Simulation summary

Li<sub>2</sub>NiP<sub>4</sub>O<sub>12</sub> [Pnma, No. 62] | HSE06 | calculated band gap: 5.82 eV
Sr<sub>3</sub>IrO<sub>5</sub> [C2/c, No. 15] | HSE06 | calculated band gap: 1.50 eV